crystal & space group & system & functional & remark & result \\
\hline
Y$_{2}$Co$_{11}$Ni$_{6}$ & R-3m & - & DFT (PBE) & - & unit-cell edge length a 8.329 Å; c-axis lattice parameter 11.95 Å \\
Nb$_{2}$O$_{3}$Se & P3m1 & +1.5% (0001) biaxial strain & PBE+D3(BJ) & - & V/N 14.5 Å³/atom \\
W2NbGe2Si4 & C2/m & - & r2SCAN meta-GGA & - & electronic density of states near the Fermi level (within about 0.2 eV) 0.268 states/eV per atom \\
PtIrGeSi & Pmn2$_{1}$ & uniaxial strain ε = -1% along [010] & DFT (PBEsol) & - & electronic density of states near the Fermi level (within about 0.2 eV) 0.138 states/eV per atom; E(ε) − E(0) 1.493 meV per atom; tension-positive uniaxial stress -3.097 GPa \\
quartz (silicon(IV) oxide) & P3$_{2}$21 & uniaxially strained by +2.4% along [0001], zero transverse strain & DFT (PBEsol) & - & average nearest-neighbour interatomic distance 1.621 Å; smallest first-neighbour distance of silicon 1.621 Å; maximum first-shell Si–neighbour separation r$_{max}$ 1.625 Å \\
HfNbS4 & - & sheet, on the lattice of HfNbSe4 & MS2 & - & electronic density of states near the Fermi level (within about 0.2 eV) 0.478 states/eV per atom \\
MgIn$_{2}$H$_{8}$ & P-3m1 & - & DFT (PBEsol) & doubtful: it includes the strain energy of another functional's geometry & formation energy per atom 0.10 eV per atom \\
AgCuCd & Imma & uniaxial strain ε = +1.5% along [001] & DFT (PBEsol) & - & electronic density of states near the Fermi level (within about 0.2 eV) 0.347 states/eV per atom; E(ε) − E(0) 0.569 meV per atom; tension-positive uniaxial stress 0.719 GPa \\